DFT results

[r2SCAN+rVV10] amorphous ZrO2, reaction Zr-O + NH3 → Zr-NH2 + H-O of one molecule with one Zr-O bond, at one 2.04 Å bond picked as typical, with the attacked Zr bonded to 6 O, and the leaving O to 3 Zr at angles of 106° and 142° to the bond, before the molecule comes (remark: a learned potential made the glass): Bader charge on the attacked Zr atom = 2.65 e, partial charge (Bader) on the leaving O = -1.31 e
[r2SCAN+rVV10] ZrSiO4 in non-crystalline form, reaction Zr-O + H2O → Zr-OH + H-O of one molecule with one Zr-O bond, unreacted molecule adjacent to a 2.07 Å bond picked for a low-energy TS, target Zr 5-fold coordinated by O, leaving O 3-fold by Zr at 99° and 155° to the bond (remark: a learned potential made the glass; other bonds change too): Bader charge on the attacked Zr atom = 2.66 e, partial charge (Bader) on the leaving O = -1.32 e, Bader effective charge of the O atom originating from the molecule = -1.33 e, q_Bader(transferred H) = 0.66 e